{"compound": "H3PO4-assisted attack of water on SiF3-OHf(OH)3 (a cluster representing hafnium silicate) that breaks the Si–O bond in aqueous solution", "system": "extra explicit waters: 3, etchant: 1 M, mechanism: associative", "method": "PBE0-D3(BJ)/SMD//B3LYP-D4", "remark": "this method missed its lab check; includes the metal's uptake of water; the metal may hold too few waters; forms with a further bridge, which can be much lower, were left out", "ΔG(INT4) vs. separated reactants (adduct, 25 °C) [kJ mol⁻¹]": -7.2, "free energy of TS5 (Si-O bond breaking) at 25 °C with respect to the separated reactants [kJ mol⁻¹]": 1.3, "Gibbs energy ΔG of the post-reactive complex relative to the reactants at infinite separation (25 °C) [kJ mol⁻¹]": -39.9}
{"compound": "Si(OSiH3)2F–OSiH3 + H2O (aqueous Si–O cleavage, SiO2 cluster model)", "system": "in neat water with 3 additional explicit waters, associative route", "method": "ωB97M-V/SMD//B3LYP-D4", "remark": "this method missed its lab check", "ΔG(INT4) vs. separated reactants (adduct, 25 °C) [kJ mol⁻¹]": 51.3}
{"compound": "aqueous ring-opening hydrolysis of Si(NH2)2NH(SiH2NH) (a cluster representing silicon nitride) via H3PO4-assisted Si–N cleavage at Si(NH2)2-NH", "system": "extra explicit waters: 3, etchant: 1 M, mechanism: associative", "method": "ωB97M-V/SMD//B3LYP-D4", "remark": "this method missed its lab check", "ΔG(INT4) vs. separated reactants (adduct, 25 °C) [kJ mol⁻¹]": -71.2, "Gibbs free energy change ΔG from the free reactants to the 6th intermediate (adduct) at 25 °C [kJ mol⁻¹]": -85.0, "ΔG‡ of the Si-N bond-breaking transition state TS6 with respect to the separated reactants at 25 °C [kJ mol⁻¹]": -83.0}
{"compound": "Ge–O bond cleavage by aqueous F⁻ in Ge(OH)F2-OSiH3 (a cluster model of SiGe oxide)", "system": "extra explicit waters: 3, etchant: 1 M, mechanism: associative", "method": "LC-ωPBE-D3(BJ)/SMD//B3LYP-D4", "remark": "this method missed its lab check", "ΔG(INT4) vs. separated reactants (adduct, 25 °C) [kJ mol⁻¹]": -12.6, "free energy of TS5 (Ge-O bond breaking) at 25 °C with respect to the separated reactants [kJ mol⁻¹]": -0.7, "Gibbs energy ΔG of the post-reactive complex relative to the reactants at infinite separation (25 °C) [kJ mol⁻¹]": -20.3}